First-principles data

Formula	Symmetry	Case	Functional	Seebeck coefficient S at 600 K and zero doping [uV/K]
copper scandium telluride CuScTe2	P3m1, #156	temperature: 600, bands: hse06	Boltzmann transport at a constant relaxation time (r2SCAN's bands fitted to HSE06's, with spin-orbit coupling)	165
Ca2PdH4	I4/mmm	temperature: 600, bands: hse06	Boltzmann transport at a constant relaxation time (r2SCAN's bands fitted to HSE06's, with spin-orbit coupling)	-332
neodymium mononitride	Fm-3m, #225	temperature: 600	a constant relaxation time in r2SCAN with spin-orbit coupling	-59
As2TeSe2	R-3m, #166	temperature: 600	a constant relaxation time in r2SCAN with spin-orbit coupling	-41
barium beryllium phosphide BaBe2P2	I4/mmm, #139	temperature: 600	a constant relaxation time in r2SCAN with spin-orbit coupling	-45
Na2AuBi intermetallic	Cmcm, #63	temperature: 600	a constant relaxation time in r2SCAN with spin-orbit coupling	6
Cu2ZnSiTe4	Pmm2, #25	temperature: 600	a constant relaxation time in r2SCAN	-2
neodymium lutetium nitride Nd3LuN4	P4/mmm, #123	temperature: 600	a constant relaxation time in r2SCAN with spin-orbit coupling	-75
SrNd3ON3	P4/mmm, #123	temperature: 600	a constant relaxation time in r2SCAN with spin-orbit coupling	-102
lead(II) telluride	P63/mmc, #194	temperature: 600, bands: hse06	Boltzmann transport at a constant relaxation time (r2SCAN's bands fitted to HSE06's, with spin-orbit coupling)	-36
RbLiCd2Bi2 intermetallic	P-3m1, #164	temperature: 600	a constant relaxation time in r2SCAN with spin-orbit coupling	-19
InGeTe	P-3m1	temperature: 600	a constant relaxation time in r2SCAN with spin-orbit coupling	-49
marcasite-type FeSe2	Pnnm	temperature: 600	a constant relaxation time in r2SCAN with spin-orbit coupling	97
platinum uranium oxide PtUO4	C2/m, #12	temperature: 600	a constant relaxation time in r2SCAN with spin-orbit coupling	497
Cu2SiS3	Imm2	temperature: 600	a constant relaxation time in r2SCAN with spin-orbit coupling	-171
marcasite-type iron diphosphide	-	temperature: 600	a constant relaxation time in r2SCAN with spin-orbit coupling	-232